Computed values

r2SCAN+U gives Fe<sub>2</sub>W<sub>2</sub>MoO<sub>12</sub> (P-1, #2) a computed band gap after filling with lithium of 0.92 eV. r2SCAN predicts that Cd<sub>2</sub>GeS<sub>4</sub> (Fd-3m, #227) has a crystallographic density D<sub>x</sub> of 4.70 g/cm³, an E<sub>compound</sub> − E<sub>competing</sub> phases of 139 meV atom⁻¹ and a cohesive energy (E<sub>coh</sub>) of 3.05 eV atom⁻¹. SCAN predicts that Ba4RuO5 (Immm) has a crystallographic density D<sub>x</sub> of 6.36 g/cm³ and a D(E<sub>F</sub>) of 0.17 per eV per atom. r2SCANh predicts that Pt<sub>35</sub>SnS<sub>36</sub> (Pmm2, #25) has an E<sub>compound</sub> − E<sub>competing</sub> phases of 15 meV atom⁻¹.